Task: estimate the PBEsol result for full-Heusler AlFe₂V.
Answer: formation energy -0.48 eV/atom

Q: What does PBE give for cubic Laves phase BiAu₂?
A: The density of states within about 0.4 eV of the Fermi level is 0.231 states/eV per atom.

Q: What does PBE+D3(BJ) give for TiSnSSe3 in Pm?
A: The lattice constant a is 5.869 Å, the lattice constant b is 3.581 Å, the lattice constant c is 6.537 Å, the density is 5.264 g/cm³, the mean distance to the nearest neighbour is 2.542 Å and the β of the conventional cell is 90.01 °.

Q: What does PBEsol give for a (010) slab of ordered Mg₀.₅Zn₀.₅O in Pmc2₁ (film 5.6 angstroms in thickness)?
A: The electron affinity is 3.35 eV.